DFT results

Li<sub>2</sub>CdGeO<sub>4</sub> (space group I-42m)
functional: r2SCAN
remark: without LO-TO splitting
top zone-centre optical mode: 737 1/cm

Cs<sub>3</sub>Pb<sub>2</sub>F<sub>7</sub> (space group Pnma)
functional: r2SCAN
volume: 23.6 Å³ per atom

ZrTiTe4 (space group P2/m)
functional: r2SCAN+D4
volume: 29.6 Å³ per atom

CaGa<sub>2</sub>S<sub>4</sub> (space group Fddd)
functional: r2SCAN
optical dielectric constant: 5.19
lowest zone-centre optical mode frequency: 55 1/cm
highest Γ-point phonon frequency including LO–TO splitting: 411 1/cm